Calculated properties

GGA-PBEsol predicts that Bi(Ge) (8-fold site) in orthorhombic Rh4ScLa2Ge3 [C222, no. 21] (1 out of 9) has a density of states within about 0.4 eV of the Fermi energy of 0.588 states/eV per atom.
HSE06 hybrid DFT predicts that TiV2Sb [P42/mmc] has a density of states within about 0.4 eV of the Fermi energy of 0.824 states/eV per atom.
r2SCAN meta-GGA gives hexagonal Zn6HfSc2 [P6/mmm, no. 191] a density of states within about 0.2 eV of the Fermi energy of 0.680 states/eV per atom.
HSE06 hybrid DFT predicts that Hf substituting for Ti (site 3 of 3) in Ti3SiO8 [Pm] (1 in 6) has a lattice parameter a of 5.851 Å, a lattice parameter b of 3.696 Å, a unit-cell parameter c of 8.788 Å, a mean dopant–neighbour distance over the 5 closest atoms of 2.001 Å and a per-atom volume change ΔV/V_0 of 3.408 %.